{"compound": "Ga_Al defect near the interface between amorphous Al2O3 and the amorphous InGaZn4O7 beneath it", "system": "interface 2, depth 1.0 Å into a-Al2O3, 5 oxygen neighbors", "method": "DFT-HSE06", "remark": "one site in one model; shallow levels aren't counted", "lowest-formation-energy charge state across the whole amorphous InGaZn4O7 band gap [e]": 0.00}
{"compound": "extra C atom at an interstitial site near the amorphous HfO2/amorphous InGaZn4O7 interface", "system": "6.0 Å into the amorphous InGaZn4O7 from interface 2, bonded to 3 O at charge +4", "method": "DFT-r2SCAN", "remark": "one site in one model; shallow levels aren't counted; includes a wider rearrangement of the stack", "lowest-formation-energy charge state across the whole amorphous InGaZn4O7 band gap [e]": 4}